First-principles data

| crystal | symmetry | system | functional | remark | E_vac − EF [eV] |
|---|---|---|---|---|---|
| FeGa2Al6 | - | film, in (10-10) orientation,, about 12 Å thick (on the ordered crystal's own axes), with Zr for the outermost Al | PBEsol | - | 4.06 |
| Ti3FeRh2 | P4/mmm | (101) slab, 11.2 Å film | HISS | - | 3.31 |
| Pd2TeSe2S | P2_1 | (100) slab, 18.3 Å film | HSE06 | doubtful: this k-mesh is coarse for a metal | 4.32 |
| Au2Cu | Pnma | (010) surface, 4.0 Å film | PBEsol | doubtful | 5.19 |
| YScSe2 | P-3m1 | (10-10) slab, 9.9 Å film | r2SCAN+SOC | - | 3.45 |
| TaNiP | Pnma | (100) slab, 9.1 Å film | HSE06 | - | 5.05 |
| Ni3CuAl3 | R3m | (11-20) slab, 6.7 Å film | LDA | - | 4.53 |
| CrSi2-type TaGe2 | - | (11-20) slab, 6.6 Å film | vdW-DF3-opt1 | - | 4.42 |
| TaNb5W2 | I4/mmm | (100) slab, 11.4 Å film | WC | - | 4.24 |
| purple plague (AuAl2) | Fm-3m | (311) slab, 9.1 Å film | HSE06 | - | 4.65 |
| WP2 | C2/m | (010) slab, 7.9 Å film | optB88-vdW | - | 5.18 |
| ScZnIn2 | - | (001) film, about 7 Å thick ({0001} on the underlying hexagonal axes) | TM | - | 3.96 |